DFT-r2SCAN gives the (010) surface plane of intermetallic Sr₄GaBi [No. 15] (14.7 Å thick film) a vacuum work function of 2.54 eV. DFT (LDA) gives the (112̄0) surface plane of Ge₃C [No. 166] (7.3 Å thick film) a vacuum work function of 4.38 eV. DFT-HSE06 gives the (100) surface of LaIr2In2 [I4/mmm] (6.4 Å film) a vacuum work function of 3.99 eV. DFT (LDA) gives the (110) surface plane of intermetallic RuCo₂Al [No. 225] (8.2 Å thick film) a vacuum work function of 5.18 eV.